Calculated properties

We ran hybrid DFT (HSE06) on V_Si near the HfO2/Si(001) interface (4-fold Si-coordinated site in Si, 1.7 Å away from interface 1, where the upper Si(001) face meets HfO2) (remark: one site in one model; one charge is only metastable; the defect moves or rebonds away from this site; includes a wider rearrangement of the stack; the carrier is trapped on other atoms nearby; not converged with the cell's size; this method missed its lab check; includes rebonding) and found that its ΔQ between the relaxed geometries of charge states 0 and -2 is 22.9 amu^½ Å.